ZrPdAg(11-20) slab (P63/mmc), 9.4 Å thick / HSE12s / electron work function 3.99 eV
TiIrGe (Pnma), (001) surface, 11.0 Å film / HSE06 / electron work function 4.36 eV
YbFe4Ge2(100) slab (P42/mnm), 3.5 Å thick / r²SCAN / electron work function 4.32 eV
Rh2Co(10-10) slab (P-3m1), 9.1 Å thick / mBEEF / electron work function 4.74 eV
Pt4Sn(001) slab (Imma), 22.0 Å thick / r2SCAN+SOC / electron work function 5.05 eV
Sn2Te2Se (R-3m), two-dimensional crystal, 2L / r2SCAN+rVV10 / electron work function 4.87 eV
Au4Ag3Sn2(100) slab (C2/m), 4.4 Å thick / r²SCAN / electron work function 4.01 eV
ZrPdNiSn (F-43m), (110) surface, 6.8 Å film / LDA / electron work function 4.37 eV